Computed values

As measured, unstrained SrIn2O4 (tunnel structure, Pnma) has a band gap of 3.6 eV. We ran DD-r2SCANH on CaFe2O4-type SrIn₂O₄ (uniaxial [001] strain of +2.4%) and found that its calculated lowest direct band-gap energy E_dir is 4.482 eV.

When monoclinic Zn₂Cd₂SSe₂Te [#8] is calculated with Stillinger-Weber (force field), the modulus of rigidity (Hill average) is 29.50 GPa, the E_VRH is 76.71 GPa, the largest normal-mode wavenumber at the simulation cell's Brillouin-zone center is 418.0 cm⁻¹, the mixing energy relative to Zn₄SSe₂Te and Cd₄SSe₂Te in the Cm structure is 20.59 meV/atom, the Poisson's ratio (Voigt–Reuss–Hill average) is 0.300 and the polycrystalline longitudinal sound velocity is 4.358 km s⁻¹.

When hexagonal ordered Mg₀.₇₅Zn₀.₂₅O [#187] is calculated with rigid-ion Morse (force field), the mean atomic volume is 11.2 A^3/atom.

When tetragonal RbLiMgTe₂ [#119] is calculated with HSE06, the calculated bandgap is 3.07 eV.